HCOOH* → COOH* + H* on Mo(110) already carrying 10.7 × 10¹⁴ O adatoms/cm², A = 1.12 nm² | optB88-vdW//rev-vdW-DF2 (remark: the same calculation in rev-vdW-DF2 missed its lab check on clean surfaces' barriers; the layer has a lower arrangement that the search missed; the barrier may be far too high, as the path may not begin at the reactant's lowest pose; counts from the reactant's rearranged layer; the top may be too high, as its layer is in a higher form than the reactant's) | ΔE_TS relative to the clean surface (gas-phase reference for both): 0.90 eV
reaction Ru(CH2CHCHCH2)(PhEt)* → Ru(CH2CHCHCH2)* + PhEt* on Ru(0001) precovered with 0.6 PhEt per nm², 1.59 nm² cell, PhEt: ethylbenzene | rev-vdW-DF2 (remark: this method missed its lab check on clean surfaces' barriers; the clean surface was searched harder than the layer) | ΔE_TS relative to the clean surface (gas-phase reference for both): 0.67 eV
the reaction Ir(acac)3* + O* → Ir(CH3C(O)CC(CH3)O)(acac)2* + OH* on Ir(111) precovered with 5.0 O per nm², 1.61 nm² cell, acac: acetylacetonate | rev-vdW-DF2 (remark: this method missed its lab check on clean surfaces' barriers; the barrier may be too high, as the path starts above the reactants' lowest state; the clean surface was searched harder than the layer; the clean surface's cell may differ in width) | ΔE_TS relative to the clean surface (gas-phase reference for both): 0.40 eV
reaction RhCl(PF₃)₂* + H* → Rh(PF₃)₂* + HCl* on Rh(111) precovered with 12.7 H per nm², A = 1.57 nm² | RPBE//rev-vdW-DF2 (remark: the clean surface's cell may differ in width; the clean surface's value is doubtful) | ΔE_TS relative to the clean surface (gas-phase reference for both): 0.22 eV
reaction Mo(CO)6* → Mo(CO)5* + CO* on Si-terminated tetragonal MoSi2(112) precovered with 2.4 Cl per nm², A = 1.65 nm² | RPBE//rev-vdW-DF2 (remark: it binds differently on the clean surface; the clean surface's cell may differ in width) | ΔE_TS relative to the clean surface (gas-phase reference for both): 0.30 eV